Calculated properties

| Compound | Case | Functional | Si-N Wiberg bond order (bond to the leaving group) | Intrinsic atomic orbital charge on the central Si [e] | Intrinsic atomic orbital charge on the leaving N [e] | Si-F Wiberg bond order (forming bond) |
|---|---|---|---|---|---|---|
| first TS of Si-N bond scission by the HF2⁻ ion in aqueous solution (SiF3-NHSiH3 cluster model of silicon nitride) | 4 further explicit waters, etchant at 1 mol/L, associative path; at this point: Si-F forms and H transfer | ωB97M-V/SMD//B3LYP-D4 | 0.84 | 2.03 | -1.21 | 0.15 |